DFT results

HfO2 (amorphous, 6.7 surface F per nm²), reaction [C4H9S]* + MoO2Cl2 → Cl* + [C4H9S]MoO2Cl at a full inhibitor layer of butanethiol (bound by BuSH + F* → C4H9S* + HF; 4.2 per nm²), less one molecule per cell,, supercell area 1.19 nm², p_gas = 10 Pa by transition-state theory on ωB97M-V//r2SCAN+rVV10 (remark: not checked against measurements; from a constrained structure, not a true saddle; one patch of a glass that a learned potential made; the slab has a lower form; the true top may be higher; with estimated vibrations) → Arrhenius activation energy for reaction from the adsorbed state (400 °C) 0.81 eV, log10(k/s⁻¹) from the adsorbed state at 400 °C 7.2, log10 of the reactive sticking coefficient at 400 °C -3.3